Simulation summary

Within DD-PBE0 on HSE06 geometries, a Hf dopant on an Al site paired with a Ca dopant on an Al site in α-alumina (q = -1, S = 1/2, approximately C3 symmetry) is found to have a net spin on all the Al atoms of 0.02 electrons, a net spin on all the Ca atoms of 0.06 electrons, a net spin on all the Hf atoms of 0.62 electrons and a net spin on all the O atoms of 0.30 electrons.

A Li dopant on an Al site paired with a Ga dopant on an Al site in w-aluminum nitride (q = 0, S = 1, approx. Cs point group) was studied in r2SCAN on HSE06 geometries, where its net spin on all the Al atoms equals 0.00 electrons, its net spin on all the Ga atoms equals -0.01 electrons, its net spin on all the Li atoms equals 0.06 electrons and its net spin on all the N atoms equals 1.95 electrons.

A N dopant on an O site paired with an Al dopant on a Zr site in ordered Hf0.5Zr0.5O2 (Pc, no. 7) (polar orthorhombic, layer-by-layer Hf/Zr ordering on (001), defect charge +1, total spin 1/2, O site (nearest neighbors: 1 Hf + 2 Zr, avg. 2.11 Å), defect point group ≈ C1) was studied in PBEsol on HSE06 geometries, where its net spin on all the Al atoms equals 0.00 electrons, its net spin on all the Hf atoms equals 0.01 electrons, its net spin on all the N atoms equals 0.75 electrons, its net spin on all the O atoms equals 0.23 electrons and its net spin on all the Zr atoms equals 0.01 electrons.